Within PBEsol0, MgZnPbSnS4 (P2/m) (remark: doubtful: it includes the strain energy of another functional's geometry) is found to have an enthalpy of mixing ΔH_mix from the P2/m end members Mg2PbSnS4 and Zn2PbSnS4 of 4.925 meV/atom.